{"formula": "La2Bi4O9", "sg": "C2", "case": "electrons", "xc": "HSE06 with spin–orbit coupling", "Seebeck coefficient at room temperature and a carrier concentration of 1e+18 cm⁻³ [μV K⁻¹]": -620, "Seebeck coefficient at room temperature and a carrier concentration of 1e+19 cm⁻³ [μV K⁻¹]": -422, "Seebeck coefficient at room temperature and a carrier concentration of 1e+20 cm⁻³ [μV K⁻¹]": -224, "Seebeck coefficient at room temperature and a carrier concentration of 1e+21 cm⁻³ [μV K⁻¹]": -59}
{"formula": "Sn₅Se₇", "sg": "C2/m", "case": "T/K = 300", "xc": "r2SCAN+rVV10", "median MFP of heat-carrying phonons [nm]": 6.3, "v_median of heat-carrying phonons [km/s]": 1.3, "τ_median of heat-conducting phonons [ps]": 4.8}
{"formula": "NbAu₃Te₄", "sg": "P4̄3m", "xc": "r2SCAN and r2SCAN+rVV10", "remark": "signs depend on the cell's orientation", "r41 (ionic) [pm/V]": -0.72}
{"formula": "CrAlPt₂O₈", "sg": "Immm", "xc": "DFT-r2SCAN", "√⟨u_a²⟩ of Pt at 298 K [Å]": 0.039, "root mean square displacement (RMSD) of Pt along the crystallographic b axis at 298 K [Å]": 0.048, "rms thermal displacement of Pt atoms parallel to c at 298 K [Å]": 0.043, "√⟨u_a²⟩ of Al at 298 K [Å]": 0.056, "root mean square displacement (RMSD) of Al along the crystallographic b axis at 298 K [Å]": 0.064, "rms thermal displacement of Al atoms parallel to c at 298 K [Å]": 0.057}
{"formula": "SnGe₃Te₄", "sg": "Pmn2₁", "xc": "r2SCAN+rVV10", "remark": "has imaginary modes", "most imaginary phonon frequency [cm-1]": -41, "ω_max [cm-1]": 173, "frequency of the highest longitudinal optical (LO) mode at the Γ point [cm-1]": 157}
{"formula": "CdCl2-type CoCl₂", "xc": "r2SCAN+U+rVV10", "average self-force constant of Co [N/m]": 109, "average self-force constant of Cl [N/m]": 87}
{"formula": "Zn₇CdSe₈", "sg": "F4̄3m", "xc": "DFT-r2SCAN", "effective longitudinal optical phonon frequency [meV]": 30}
{"formula": "Ir₂Nb₅Ti", "sg": "P4̄m2", "xc": "DFT-r2SCAN", "critical temperature for superconductivity with Coulomb parameter μ* = 0.10 [K]": 0.47, "critical temperature for superconductivity with Coulomb parameter μ* = 0.16 [K]": 0.00}
{"formula": "CuAu-ordered Ga2AsP", "sg": "P-4m2", "xc": "DFT-r2SCAN", "highest polar longitudinal optical phonon frequency [cm-1]": 371}
{"formula": "ZnSeO₃", "sg": "Pbca", "case": "T/K = 600", "xc": "DFT-r2SCAN", "κ_lat (a axis) [W/(m·K)]": 1.8, "b-axis lattice thermal conductivity [W/(m·K)]": 1.5, "lattice thermal conductivity along [001] [W/(m·K)]": 1.0}
{"formula": "MoGe₂", "sg": "Pnma", "case": "T/K = 600", "xc": "DFT-r2SCAN", "median MFP of heat-carrying phonons [nm]": 20, "v_median of heat-carrying phonons [km/s]": 3.2, "τ_median of heat-conducting phonons [ps]": 6.1}
{"formula": "kukharenkoite-(La) (Ba₂LaC₃O₉F)", "xc": "DFT-r2SCAN", "shortest C–O bond length [Å]": 1.27, "shortest La–F bond length [Å]": 2.43, "shortest Ba–O bond length [Å]": 2.68, "shortest Ba–F bond length [Å]": 2.72}